Calculated properties

With r²SCAN with HSE06 band edges, we obtain for substitutional magnesium on the dysprosium site in CuDy3GeSe7 (P63, hexagonal) (remark: further charges may be stable; 4f levels left out) a (-/0) defect level above the top of the valence band of 0.43 eV and a (-/0) defect level below the bottom of the conduction band of 1.61 eV.
With HSE06, we obtain for cesium on the cadmium site in CdCsP3O9 (Pnma, orthorhombic) (remark: further charges may be stable) a (-/0) defect level above the top of the valence band of 0.67 eV and a (-/0) defect level below the bottom of the conduction band of 5.76 eV.
With r²SCAN with HSE06 band edges, we obtain for an oxygen vacancy defect in Zr3Y4O12 (P-1, triclinic) (2i position, fractional coordinates 0.17, 0.43, 0.57) (remark: further charges may be stable) a (+/2+) defect level above the top of the valence band of 3.85 eV, a (+/2+) defect level below the bottom of the conduction band of 1.98 eV, a (0/+) defect level above the top of the valence band of 4.24 eV, a (0/+) defect level below the bottom of the conduction band of 1.59 eV, a (-/0) defect level above the top of the valence band of 5.07 eV and a (-/0) defect level below the bottom of the conduction band of 0.76 eV.
Calculations on silicon on the tantalum site in Ta6Sr3Si4O26 (P-62m, hexagonal) with r²SCAN with HSE06 band edges (remark: further charges may be stable) yield a (-/0) defect level above the top of the valence band of 1.61 eV and a (-/0) defect level below the bottom of the conduction band of 3.10 eV.
With DD-RSH-CAM, we obtain for substitutional manganese on the promethium site in PmPr2Cs3S6 (C2/m, monoclinic) (remark: 4f levels left out) a (0/3+) defect level above the top of the valence band of 0.78 eV, a (0/3+) defect level below the bottom of the conduction band of 2.93 eV, a (-/0) defect level above the top of the valence band of 0.79 eV and a (-/0) defect level below the bottom of the conduction band of 2.92 eV.
With r²SCAN with HSE06 band edges, we obtain for silicon on the lithium site in Li3NaSiO4 (I41/a, tetragonal) (Wyckoff site 16f, x = 0.03, y = 0.09, z = 0.56) (remark: further charges may be stable) a (+/3+) defect level above the top of the valence band of 3.98 eV and a (+/3+) defect level below the bottom of the conduction band of 2.49 eV.
Calculations on selenium on the zinc site in ZnGa2Se4 (zinc gallium selenide) (P-42m, tetragonal) with DD-RSH-CAM yield a (+/2+) defect level above the top of the valence band of 0.54 eV, a (+/2+) defect level below the bottom of the conduction band of 2.06 eV, a (0/+) defect level above the top of the valence band of 0.90 eV, a (0/+) defect level below the bottom of the conduction band of 1.70 eV, a (-/0) defect level above the top of the valence band of 1.99 eV and a (-/0) defect level below the bottom of the conduction band of 0.61 eV.
With DD-RSH-CAM, we obtain for hydrogen at an interstitial site in ordered MoSe0.5S1.5 (P3m1, trigonal) a (0/+) defect level above the top of the valence band of 1.13 eV and a (0/+) defect level below the bottom of the conduction band of 0.07 eV.
Calculations on substitutional terbium on the zinc site in ordered ZnGe0.5Si0.5P2 (I-4, tetragonal) (Wyckoff site 2c, atomic coordinates 0, 0.5, 0.25) with r²SCAN with HSE06 band edges (remark: 4f levels left out) yield a (0/+) defect level above the top of the valence band of 1.70 eV and a (0/+) defect level below the bottom of the conduction band of 0.19 eV.
Calculations on tellurium on the zinc site in ordered Cd0.875Zn0.125Te (F-43m, cubic) with r²SCAN+rVV10 with HSE06 band edges yield a (+/2+) defect level above the top of the valence band of 0.01 eV, a (+/2+) defect level below the bottom of the conduction band of 1.59 eV, a (0/+) defect level above the top of the valence band of 0.44 eV, a (0/+) defect level below the bottom of the conduction band of 1.16 eV, a (-/0) defect level above the top of the valence band of 1.21 eV and a (-/0) defect level below the bottom of the conduction band of 0.40 eV.
With r²SCAN with HSE06 band edges, we obtain for a native sulfur interstitial in orthorhombic silver thiogallate a (+/2+) defect level above the top of the valence band of 0.08 eV, a (+/2+) defect level below the bottom of the conduction band of 2.30 eV, a (0/+) defect level above the top of the valence band of 0.67 eV, a (0/+) defect level below the bottom of the conduction band of 1.71 eV, a (2-/0) defect level above the top of the valence band of 2.18 eV and a (2-/0) defect level below the bottom of the conduction band of 0.20 eV.
Calculations on substitutional manganese on the tungsten site in WAcTmO6 (P312, trigonal) with HSE06 (remark: 4f levels left out) yield a (+/2+) defect level above the top of the valence band of 0.03 eV, a (+/2+) defect level below the bottom of the conduction band of 4.65 eV, a (0/+) defect level above the top of the valence band of 0.51 eV, a (0/+) defect level below the bottom of the conduction band of 4.16 eV, a (2-/0) defect level above the top of the valence band of 1.43 eV and a (2-/0) defect level below the bottom of the conduction band of 3.24 eV.